{"formula": "paratellurite (tellurium dioxide)", "xc": "HSE06 hybrid DFT", "computed max. energy gap near E_F [eV]": 4.153, "computed HOMO-LUMO gap [eV]": 4.153, "lab value": "optical gap 3.75 eV (α)"}
{"formula": "orthorhombic SiS2", "sg": "Ibam", "case": "W substituting for Si, 1 in 16", "xc": "HSE06 hybrid DFT", "computed max. energy gap near E_F [eV]": 1.559, "computed HOMO-LUMO gap [eV]": 1.511}